Simulation summary

Formula & Space group & System & Theory & Volume [Å³/atom] \\
\hline
AgSrSCl & P4/nmm, No. 129 & - & SevenNet-0 (machine-learned potential) & 23.5 \\
ordered Zr$_{0.25}$Ti$_{0.75}$O$_{2}$ & Cmmm, No. 65 & (010) in-plane biaxial strain of -0.8% & GFN1-xTB (tight binding) & 9.6 \\